[HSE06+D3(BJ)] NbVO₅ (Pmn2₁, no. 31): calculated bandgap = 3.41 eV
[HSE12] BeZn₃TeS₃ (R3m, no. 160): calculated bandgap = 2.80 eV